Simulation summary

[LDA] FeCo2Ni (P4/mmm, No. 123): ⟨v_F⟩ = 2.518 10⁵ m/s, Hill shear modulus = 116.1 GPa, Young's modulus (Voigt–Reuss–Hill average) = 298.1 GPa, c11 = 320.5 GPa, c13 = 188.0 GPa, c33 = 294.2 GPa
[PBEsol] MgCo6Ge3Si3 (P-6m2, No. 187), -2.4% equibiaxial strain in (0001): density of states within about 0.4 eV of the Fermi energy = 0.554 states/eV per atom